## NaCl-type MgO supercell (16 f.u.) with 1 Sc substituting for Mg and 1 N substituting for O, lowest arrangement found, stress-free, space group I4mm
r2SCAN+rVV10 results
remark: not checked against measurements
effective coordination number of Sc: 5.8
largest displacement of Sc from its ideal site: 0.09 Å
largest displacement of O from its ideal site: 0.03 Å
largest displacement of N from its ideal site: 0.01 Å